DFT results

amorphous SiO2 with 4.1×10¹⁴ OH/cm², reaction O-H* + MoOCl4 → O-MoOCl3* + HCl at a full inhibitor layer of ethanol (bound by EtOH + OH* → C2H5O* + H2O; 3.4 per nm²), less one molecule per cell,, 1.45 nm² slab cell, gas phase at 10 Pa by transition-state theory on rev-vdW-DF2//r²SCAN+rVV10 (remark: not checked against measurements; an unconfirmed saddle; one patch of a glass that a learned potential made; the slab has a lower form; with estimated vibrations) => Arrhenius activation energy referenced to the adsorbed state at 400 °C 0.79 eV, base-10 logarithm of the unimolecular rate constant from the adsorbed state in s⁻¹ at 400 °C 7.3, log10 of the reverse rate constant in s⁻¹ at 400 °C 10.7, log10 of the reaction probability at 400 °C -4.4
a-Si3N4 surface bearing 4.3 NH2 groups and 4.3 NH groups per nm², reaction Ge2H6 → Ge2H5* + H* (with the H going to the surface's N, opening one of the surface's Si-N bonds), 1.16 nm² slab cell, gas phase at 10 Pa by transition-state theory on optB88-vdW//r²SCAN+rVV10 (remark: r2SCAN+rVV10 missed its lab check on sticking probabilities; its edge-sharing tetrahedra may be unusually reactive; one patch of a glass that a learned potential made; the slab has a lower form; with estimated vibrations) => Arrhenius activation energy referenced to the adsorbed state at 250 °C 0.69 eV, base-10 logarithm of the unimolecular rate constant from the adsorbed state in s⁻¹ at 250 °C 6.2, log10 of the reverse rate constant in s⁻¹ at 250 °C 9.3, log10(r_fwd / s⁻¹) per site at 250 °C, reverse reaction neglected -1.2